Calculated properties

* Ag2WTe4 in #121: r2SCAN+rVV10 ρ 6.92 g/cm³, formation energy with respect to competing phases 113 meV atom⁻¹, cohesion energy 3.51 eV per atom
* RhIrB2 in #187: r2SCAN ρ 12.77 g/cm³, formation energy with respect to competing phases 6 meV atom⁻¹, cohesion energy 6.55 eV per atom, electronic DOS g(E_F) 0.13 per eV per atom
* Au2InGa2Sn in P-4m2: r2SCAN+rVV10 ρ 9.97 g/cm³, formation energy with respect to competing phases 25 meV atom⁻¹, cohesion energy 3.48 eV per atom, electronic DOS g(E_F) 0.29 per eV per atom
* CsPt2Ag in R-3m: r2SCAN ρ 8.97 g/cm³, formation energy with respect to competing phases 108 meV atom⁻¹, cohesion energy 3.82 eV per atom, electronic DOS g(E_F) 0.34 per eV per atom